When a sheet of SnSe2 is calculated with optB88-vdW, the lowest optical phonon at the zone centre (negative if imaginary) is 102.1 cm⁻¹.